First-principles data

Calculations on CoPdHf in I4mm with r2SCAN meta-GGA yield a formation enthalpy of -0.4 eV/atom.
With DFT (PBEsol), we obtain for Ir7Zr in Fm-3m a formation enthalpy of -0.3 eV/atom.